Computed values

Formula & Symmetry & Case & Theory & Result \\
\hline
intermetallic Sc5Pt2 & Ibam & - & DFT (r2SCAN) & surface energy for the energetically favored orientation and termination 1.23 J m-2; work function ϕ of the energetically favoured termination of the easiest-to-form crystal face 2.86 eV \\
La8Ge5Bi & I-4 & - & DFT (r2SCAN) & volume per atom 30 Å^3/atom \\
nickel germanide NiGe & Pm-3m & (110) slab & DFT (r2SCAN) & adsorption energy of NH3 calculated with the r²SCAN functional -0.40 eV \\
indium molybdenum oxide InMoO4 & Cmmm & neutral V_O center & DFT (r2SCAN) & change in total cell magnetization due to one vacancy 0.00 Bohr magnetons \\
CeB2C2 & P4/mbm & - & DFT (PBEsol) & ΔEf -0.4 eV per atom \\
Hf8GeTe7Se32 & C2/m & - & vdW-DF-cx & net spin moment 0.0 Bohr magnetons per atom \\
K2MoF5 & C2/c & - & r²SCAN+rVV10 & largest local moment 1.68 Bohr magnetons; spontaneous magnetization 0.00 T; FM stabilisation energy against the most favourable competing order -5 meV per magnetic atom \\
Ba15CdHf4Ti12O48 & Cm & - & hybrid DFT (HSE06) & calculated band gap including spin-orbit coupling 4.09 eV; theoretical density 6.62 g/cc; signed distance to the hull of all other phases (positive above) 16 meV atom⁻¹ \\